Simulation summary

crystal, space group, method, result
Ta2N3F, P-1, r2SCAN meta-GGA, crystal density 10.26 g/cm^3; ΔE vs. competing phases 22 meV/atom; cohesive energy 6.88 eV per atom
LuIr3Ga2, P6/mmm, DFT (PBEsol), crystal density 14.84 g/cm^3; ΔE vs. competing phases 99 meV/atom; DOS at the Fermi level 0.48 per eV per atom